crystal & space group & method & result \\
\hline
Ca2ZnNAs & P21/m & DFT-HSE06 & calculated E$_{gap}$ 1.50 eV \\
NiAuSn$_6$ & R$\bar{3}$ & SOGGA & density of states within about 0.2 eV of the Fermi energy 0.415 states/eV per atom \\